Relaxed structures from a DFT study of these cases:
- interstitial O in Zr4Al3 (P6/mmm)
- interstitial O next to a vacancy of Zr in Zr4Al3 (P6/mmm)
- interstitial O next to a vacancy of Al in Zr4Al3 (P6/mmm)
- O at a vacancy of Al near Al on Zr's site in Zr4Al3 (P6/mmm)

They can include metastable forms and reference structures, such as a clean host or a free molecule. Learned potentials proposed many of the starting structures, and made any amorphous part.

A periodic cell (Al80OZr108), relaxed in r2SCAN:
189
Lattice="0 0 16.1512 16.3255 0 0 -8.1627 14.1383 0" pbc="T T T"
Al 2.731 0.004 0.003
Al 13.638 0.045 0.01
Al 1.305 2.35 0.01
Al 4.058 2.361 -0.001
Al 8.156 9.425 -0.001
Al -6.801 11.78 0.002
Al -4.078 11.787 -0.001
Al 4.089 11.805 -0.001
Al 6.794 11.775 0.003
Zr -2.778 4.811 1.299
Zr 5.444 0.001 1.399
Zr 10.875 0.007 1.396
Zr 2.719 4.724 1.396
Zr 8.156 4.714 1.398
Zr -5.441 9.423 1.398
Zr 0.002 9.432 1.398
Zr 5.439 9.424 1.399
Zr -8.129 14.079 1.413
O -1.905 3.299 2.422
Zr 13.549 1.511 2.736
Zr 2.749 1.554 2.689
Zr 8.158 1.568 2.689
Zr 5.441 3.143 2.69
Zr 10.805 3.133 2.683
Zr 0.08 3.16 2.736
Zr 0.047 6.347 2.683
Zr 5.449 6.282 2.69
Zr 10.897 6.266 2.682
Zr -2.712 7.834 2.682
Zr 8.167 7.849 2.69
Zr 2.726 7.858 2.689
Zr -2.718 10.99 2.69
Zr 2.721 10.998 2.69
Zr 8.161 10.997 2.693
Zr 5.442 12.534 2.689
Zr -5.441 12.569 2.693
Zr -0.002 12.56 2.69
Zr -0.003 0.006 3.982
Zr -2.724 4.717 3.973
Zr 2.74 4.722 3.984
Zr 8.168 4.709 3.979
Zr -5.438 9.419 3.979
Zr 0.001 9.419 3.979
Zr 5.446 9.426 3.982
Zr -2.723 14.134 3.982
Zr 2.704 14.126 3.984
Al 1.372 2.35 5.396
Al 4.088 2.353 5.388
Al 6.803 2.354 5.385
Al 9.521 2.354 5.387
Al 12.251 2.36 5.387
Al -0.006 4.709 5.387
Al 5.448 4.712 5.387
Al 10.891 4.71 5.387
Al -4.08 7.066 5.381
Al -1.361 7.061 5.387
Al 1.364 7.07 5.387
Al 4.086 7.07 5.384
Al 6.806 7.068 5.383
Al 9.527 7.066 5.385
Al -2.72 9.421 5.385
Al 2.723 9.423 5.385
Al 8.166 9.423 5.385
Al -6.8 11.779 5.383
Al -4.081 11.778 5.385
Al -1.361 11.779 5.383
Al 1.358 11.776 5.387
Al 4.081 11.775 5.388
Al 6.806 11.778 5.386
Al -5.44 14.133 5.386
Al -0.003 14.134 5.384
Al 5.442 14.125 5.396
Al -1.347 2.332 5.499
Zr -2.717 4.705 6.801
Zr 2.721 4.709 6.787
Zr 8.167 4.712 6.785
Zr -5.44 9.422 6.784
Zr -0.002 9.421 6.785
Zr 5.444 9.423 6.788
Zr -8.157 14.129 6.795
Zr -2.72 14.135 6.788
Zr 2.724 14.136 6.787
Zr 2.724 1.57 8.083
Zr 8.164 1.57 8.074
Zr 13.604 1.564 8.098
Zr 0.006 3.138 8.098
Zr 5.443 3.142 8.076
Zr 10.884 3.141 8.078
Zr 0.001 6.283 8.078
Zr 5.442 6.283 8.074
Zr 10.883 6.282 8.076
Zr -2.719 7.854 8.076
Zr 2.721 7.853 8.074
Zr 8.162 7.854 8.076
Zr -2.72 10.997 8.076
Zr 2.72 10.995 8.076
Zr 8.163 10.996 8.078
Zr -5.441 12.567 8.078
Zr 0.001 12.567 8.074
Zr 5.441 12.564 8.083
Zr 0 0 9.379
Zr 5.441 0.001 9.366
Zr -2.721 4.713 9.375
Zr 2.724 4.715 9.367
Zr 8.161 4.713 9.363
Zr -5.443 9.428 9.363
Zr 0 9.427 9.363
Zr 5.442 9.427 9.366
Zr 2.718 14.136 9.367
Al 2.719 0.002 10.773
Al 8.162 0.002 10.766
Al 13.605 0.002 10.775
Al -1.361 2.357 10.784
Al 1.359 2.357 10.775
Al 4.079 2.358 10.772
Al 6.8 2.358 10.766
Al 9.521 2.358 10.766
Al 12.242 2.357 10.767
Al 0 4.715 10.767
Al 5.44 4.714 10.767
Al 10.878 4.716 10.764
Al -4.085 7.075 10.763
Al -1.361 7.075 10.764
Al 1.361 7.072 10.766
Al 4.08 7.071 10.766
Al 6.8 7.071 10.766
Al 9.52 7.073 10.763
Al -2.723 9.43 10.763
Al 2.721 9.428 10.766
Al 8.161 9.428 10.767
Al -6.804 11.785 10.772
Al -4.083 11.785 10.767
Al -1.361 11.785 10.766
Al 1.36 11.785 10.767
Al 4.081 11.784 10.772
Al 6.802 11.785 10.773
Zr -0.001 0.002 12.191
Zr 5.441 0.004 12.169
Zr 10.89 0.008 12.171
Zr -2.725 4.719 12.159
Zr 2.71 4.712 12.171
Zr 8.157 4.716 12.165
Zr -5.445 9.431 12.166
Zr 0 9.432 12.165
Zr 5.439 9.428 12.169
Zr 10.881 3.145 13.45
Zr -0.001 6.288 13.45
Zr 10.875 6.29 13.446
Zr -2.722 7.865 13.446
Zr 2.709 1.576 13.469
Zr 8.157 1.573 13.457
Zr 13.587 1.571 13.457
Zr 5.44 3.144 13.46
Zr 0.009 3.157 13.457
Zr 5.44 6.286 13.457
Zr 2.722 7.86 13.457
Zr 8.155 7.86 13.455
Zr -2.721 11.006 13.455
Zr 2.72 10.999 13.46
Zr 8.16 11.005 13.463
Zr -5.447 12.574 13.463
Zr -0.001 12.57 13.457
Zr 5.443 12.58 13.469
Zr 5.444 0.005 14.748
Zr 8.154 4.717 14.744
Zr -2.754 4.77 14.705
Zr -5.449 9.437 14.745
Zr 0.001 9.435 14.744
Zr 5.437 9.426 14.748
Zr 10.887 0.006 14.751
Zr 2.714 4.713 14.751
Zr -8.142 14.102 14.772
Al 8.164 0.004 16.147
Al 6.797 2.358 16.147
Al 9.532 2.357 16.138
Al 12.257 2.371 16.103
Al -0.019 4.709 16.103
Al 5.437 4.712 16.148
Al 10.859 4.719 16.127
Al -4.101 7.104 16.122
Al -1.353 7.094 16.127
Al 1.355 7.062 16.138
Al 4.077 7.07 16.147
Al 6.797 7.071 16.148
Al 9.511 7.073 16.142
Al -2.718 9.438 16.142
Al 2.722 9.431 16.147
Al -1.359 11.787 16.148
Al 1.363 11.786 16.148

A periodic cell (Al81OZr107), relaxed in r2SCAN:
189
Lattice="0 0 16.1512 16.3255 0 0 -8.1627 14.1383 0" pbc="T T T"
Al 1.399 2.381 0.035
Al 4.073 2.362 0.011
Al 6.8 2.358 0.005
Al 9.534 2.352 0.013
Al 0.04 4.734 0.035
Al 5.44 4.714 0.003
Al 1.362 7.059 0.011
Al 4.082 7.067 0.003
Al 6.805 7.071 0.002
Al 9.535 7.061 0.006
Al -2.721 9.41 0.005
Al 2.722 9.423 0.005
Al 8.162 9.44 0.006
Al -4.094 11.79 0.005
Al -1.366 11.779 0.001
Al 1.355 11.778 0.004
Al 4.083 11.793 0.013
Al -0.006 14.136 0.004
Al 13.578 0.006 0.066
Al 12.237 2.331 0.066
Zr 0.007 0.017 1.397
Zr 5.429 0.006 1.408
Zr -2.702 4.71 1.397
Zr 2.711 4.707 1.414
Zr 8.162 4.712 1.406
Zr -5.442 9.425 1.408
Zr -0.001 9.412 1.408
Zr 5.441 9.425 1.406
Zr 2.715 14.135 1.417
Zr 2.717 1.583 2.699
Zr 8.156 1.57 2.696
Zr 13.6 1.568 2.718
Zr 5.433 3.141 2.696
Zr 10.901 3.132 2.7
Al 0.042 3.166 2.734
Zr 0.009 6.274 2.699
Zr 5.435 6.28 2.692
Zr 10.904 6.273 2.685
Zr -2.705 7.83 2.686
Zr 2.716 7.847 2.696
Zr 8.166 7.856 2.688
Zr -2.725 10.994 2.688
Zr 2.717 10.991 2.696
Zr 8.163 11.02 2.685
Zr -5.455 12.593 2.686
Zr -0.006 12.564 2.692
Zr 5.442 12.587 2.7
Zr 0 0.042 3.971
Zr 5.427 0.006 3.977
Zr 10.899 0.009 3.983
Zr -2.684 4.692 3.971
Zr 2.688 4.694 3.985
Zr 8.163 4.713 3.98
Zr -5.442 9.426 3.976
Zr -0.002 9.41 3.977
Zr 5.442 9.426 3.98
Al 2.717 0.005 5.38
Al 8.161 -0.001 5.38
Al 13.611 0.005 5.383
Al 1.369 2.351 5.429
Al 4.076 2.358 5.382
Al 6.8 2.358 5.383
Al 9.524 2.358 5.381
Al 12.252 2.359 5.383
Al 14.955 2.35 5.446
Al 0 4.723 5.429
Al 5.437 4.712 5.38
Al 10.892 4.712 5.377
Al -4.076 7.063 5.377
Al -1.358 7.063 5.38
Al 1.359 7.064 5.382
Al 4.079 7.065 5.38
Al 6.803 7.069 5.377
Al 9.527 7.069 5.376
Al -2.723 9.421 5.378
Al 2.721 9.422 5.383
Al 8.165 9.429 5.376
Al -6.804 11.789 5.377
Al -4.086 11.782 5.378
Al -1.363 11.781 5.378
Al 1.358 11.781 5.38
Al 4.084 11.782 5.381
Al 6.806 11.789 5.377
Zr 5.437 0.002 6.783
Zr 10.887 0.002 6.78
Zr -2.721 4.716 6.778
Zr 2.719 4.712 6.781
Zr 8.163 4.716 6.784
Zr -0.001 9.421 6.783
Zr 5.444 9.424 6.784
Zr 10.882 9.425 6.782
Zr -8.16 14.136 6.778
Zr 2.731 1.564 8.086
Zr 8.161 1.569 8.072
Zr 13.594 1.565 8.081
Zr 0 3.142 8.05
Zr 5.444 3.143 8.075
Zr 10.882 3.144 8.073
Zr 0 6.296 8.086
Zr 5.442 6.284 8.075
Zr 10.883 6.286 8.073
Zr -2.724 7.856 8.075
Zr 2.724 7.856 8.075
Zr 8.163 7.855 8.075
Zr -2.72 10.997 8.074
Zr 2.719 10.996 8.072
Zr 8.164 10.995 8.073
Zr -5.442 12.564 8.075
Zr -0.001 12.567 8.073
Zr 5.443 12.565 8.073
Zr -2.724 4.717 9.364
Zr 2.728 4.717 9.357
Zr 8.164 4.714 9.367
Zr -5.442 9.425 9.369
Zr -0.002 9.427 9.367
Zr 5.443 9.427 9.367
Zr -8.16 14.134 9.364
Zr -2.721 14.136 9.367
Zr 2.713 14.133 9.356
Al -1.36 2.357 10.741
Al 1.37 2.352 10.737
Al 12.234 2.362 10.74
Al 0.001 4.723 10.737
Al 5.441 14.126 10.74
Al 8.16 -0.001 10.768
Al 4.086 2.356 10.768
Al 6.803 2.356 10.767
Al 9.519 2.357 10.768
Al 5.446 4.714 10.768
Al 10.878 4.714 10.767
Al -4.084 7.073 10.769
Al -1.36 7.076 10.767
Al 1.363 7.074 10.768
Al 4.084 7.072 10.768
Al 6.804 7.07 10.771
Al 9.523 7.069 10.773
Al -2.722 9.426 10.774
Al 2.721 9.426 10.767
Al 8.163 9.426 10.773
Al -6.8 11.778 10.769
Al -4.081 11.781 10.774
Al -1.362 11.781 10.771
Al 1.358 11.78 10.768
Al 4.08 11.778 10.768
Al 6.801 11.776 10.767
Al -5.436 14.135 10.767
Zr 5.445 0 12.175
Zr 10.882 -0.001 12.161
Zr 2.723 4.714 12.156
Zr 8.16 4.711 12.175
Zr -2.744 4.75 12.164
Zr -5.442 9.425 12.179
Zr 0.002 9.428 12.175
Zr 5.439 9.424 12.175
Zr -8.142 14.1 12.164
Zr 13.537 1.532 13.374
Zr 0.067 3.181 13.377
Zr 2.713 1.569 13.456
Zr 8.159 1.569 13.465
Zr 5.447 3.144 13.462
Zr 10.898 3.138 13.469
Zr -0.006 6.278 13.456
Zr 5.441 6.283 13.464
Zr 10.891 6.271 13.469
Zr -2.717 7.841 13.468
Zr 2.725 7.858 13.462
Zr 8.168 7.858 13.466
Zr -2.726 10.993 13.467
Zr 2.718 10.994 13.465
Zr 8.155 11.009 13.469
Zr -5.451 12.578 13.468
Zr -0.001 12.567 13.465
Zr 5.446 12.582 13.469
O -1.36 2.356 14.578
Zr 5.425 0.003 14.756
Zr 10.886 0.001 14.752
Zr -0.134 0.241 14.782
Zr -2.579 4.476 14.782
Zr 2.709 4.706 14.754
Zr 8.175 4.712 14.757
Zr -0.006 9.41 14.756
Zr 5.448 9.437 14.757
Zr 10.882 9.424 14.759
Al 2.701 0.021 16.149
Al 10.907 4.697 16.146
Al -4.058 7.031 16.141
Al -1.352 7.041 16.149
Al -6.823 11.821 16.141
Al 6.8 11.81 16.146
